Computed values

Q: What does DFT (r2SCAN) give for a (101)-oriented surface of Tl$_2$TiO$_3$ (space group Pnma)?
A: The surface energy σ is 0.2 J m-2.

Q: What does DFT (r2SCAN) give for a (211)-oriented surface of cubic Laves phase ScCo$_2$?
A: The surface energy σ is 2.1 J m-2.

Task: estimate the r2SCAN+rVV10 result for Cd$_{30}$InRuTe$_{24}$Se$_8$ (space group Cmm2) (remark: the magnetic order is undecided).
Answer: largest atom-resolved magnetic moment 1.95 Bohr magnetons, magnetic polarization J 0.00 T, absolute value of the spin polarization at E$_F$ 0.00 % and E(lowest non-FM order) − E(FM) -2 meV per magnetic atom

Q: What does DFT (r2SCAN) give for a (20-1)-oriented surface of Y$_5$Ag$_2$ (space group C2/c)?
A: The surface energy σ is 1.1 J m-2.